We ran PBE+D3(BJ) on trigonal ordered GaSe0.5S0.5 (P3m1, No. 156) and found that its hole mass (harmonic mean over directions) is 0.294 m_e. When ZrSi2GeO8 (P-1) is calculated with LDA, the hole mass (harmonic mean over directions) is 1.623 m_e. We ran GGA-PBEsol on monoclinic tantalum vanadium oxide TaVO5 (P21/m, No. 11) (-2% uniaxial strain along [100]) and found that its hole mass (harmonic mean over directions) is 2.225 m_e, its energy relative to the unstrained cell is 6.020 meV/atom and its uniaxial stress, positive in tension is -8.231 GPa. When monoclinic ordered In0.2Ga0.4Al0.4As (Cm, No. 8) (+2% biaxial strain in the (001) plane) is calculated with r²SCAN+D3(BJ), the hole mass (harmonic mean over directions) is 0.160 m_e. When monoclinic ordered Ga0.6Al0.4P0.8As0.2 (Cm, No. 8) (+1% uniaxial strain along [001]) is calculated with GGA-PBEsol, the hole mass (harmonic mean over directions) is 0.253 m_e, the energy relative to the unstrained cell is 0.895 meV/atom and the uniaxial stress, positive in tension is 1.470 GPa. When trigonal cadmium magnesium sulfide Cd2MgS3 (P3m1, No. 156) (+3.6% biaxial strain in the (0001) plane) is calculated with GGA-PBEsol, the hole mass (harmonic mean over directions) is 0.422 m_e, the energy relative to the unstrained cell is 18.87 meV/atom and the mean in-plane stress, positive in tension is 3.438 GPa. We ran GGA-PBE on In5ScN6 (Cm) and found that its hole mass (harmonic mean over directions) is 0.287 m_e. When perovskite MnTlF3 (+2.25% uniaxial strain along [001]) is calculated with r²SCAN (remark: doubtful), the hole mass (harmonic mean over directions) is 3.627 m_e. When rhombohedral strontium magnesium fluoride SrMgF4 (R-3m, No. 166) is calculated with GGA-PBE, the hole mass (harmonic mean over directions) is 3.285 m_e, the elastic constant C11 is 69.33 GPa, the elastic constant C12 is 75.22 GPa, the elastic constant C13 is 55.04 GPa and the elastic constant C33 is 112.0 GPa. We ran vdW-DF on trigonal Sc2Ge2Te5 (P-3m1, No. 164) and found that its hole mass (harmonic mean over directions) is 0.708 m_e. We ran PBE+D3(BJ) on tetragonal ordered Mg0.5Zn0.5SnO2 (P4/nmm, No. 129) (at 2 GPa) and found that its hole mass (harmonic mean over directions) is 0.666 m_e. When orthorhombic yttrium indium nitride Y3In5N8 (Cmm2, No. 35) (on the lattice of Y3Sc5N8) is calculated with LDA (remark: doubtful), the hole mass (harmonic mean over directions) is 0.508 m_e. We ran GGA-PBEsol on corundum-type In2O3 (R-3c) (remark: doubtful) and found that its hole mass (harmonic mean over directions) is 3.353 m_e. We ran GGA-PBEsol on LuTaO4 (P-4m2) and found that its hole mass (harmonic mean over directions) is 1.485 m_e. We ran WC on orthorhombic ordered Hf0.25Zr0.75O2 (Pmmm, No. 47) (at 9 GPa) (remark: doubtful) and found that its hole mass (harmonic mean over directions) is 0.704 m_e. When a sheet of InCl is calculated with GGA-PBE, the hole mass (harmonic mean over directions) is 0.684 m_e and the mean in-plane Young's modulus of the sheet is 11.08 N/m.